DFT results

PtIn6Ge2O9 (Fm-3m)
functional: r2SCAN+rVV10
computed electronic band gap: 2.07 eV